Calculated properties

| Crystal | System | Functional | Remark | XPS chemical shift of Si 2p3/2 vs. Si bonded to 4 F in SiF₄(g) [eV] | Initial-state Si 2p3/2 chemical shift referenced to Si bonded to 4 F atoms in the free SiF₄ molecule [eV] | Electronic relaxation part of the silicon 2p3/2 XPS shift, referenced to Si attached to 4 F in SiF₄ vapour [eV] |
|---|---|---|---|---|---|---|
| fluorinated m-HfO₂(-111) slab with 18.3 F atoms per nm² of surface | Si atom (bonded to 4 F) of intact adsorbed SiF4, θ = 0.76 nm⁻² | r²SCAN ΔSCF on r²SCAN+rVV10 geometries | not checked against measurements; the surface is metastable, as it has a lower form | -0.28 | 0.83 | -1.11 |